r²SCAN+rVV10 predicts that the reaction C=C + HF → C(F)-CH of one molecule with one C=C bond in a-C:H with 36 at.% H (modeled as C96H54) (at one 1.37 Å bond picked for a low product, with the attacked C bonded to 1 H and 2 C, and the double bond's other C to 3 C at angles of 108° and 127° to the bond, at the transition state) (remark: the glass is a bond-switching model) has a Bader charge of the attacked C of -0.04 e, a Bader charge of the double bond's other C of -0.16 e, a Bader charge of the molecule's F of -0.77 e and a Bader charge of the transferred H of 0.36 e.